Computed values

HfZr3Se4Te4, two-dimensional (2D) nanosheet
functional: DFT-PBE
remark: doubtful: the cell and its end members may not have kept one structure
enthalpy of mixing from the two-dimensional end members HfSeTe and ZrSeTe of the same structure type: -0.339 meV atom⁻¹